DFT results

Within RPBE, orthoferrite YbFeO3 (Pnma) is found to have an Yb spin moment of 0.52 Bohr magnetons and a Fe spin moment of 3.17 Bohr magnetons.